With ωB97X-D3(BJ), we obtain for the gas-phase abstraction Co(tmeda)Cl2 + OH → Co(CH3N(CH2)CH2CH2N(CH3)CH3)Cl2 + H2O (tmeda: tetramethylethylenediamine) (remark: spin-contaminated) a q_Hirshfeld(Co) in product 1 of 0.19 e.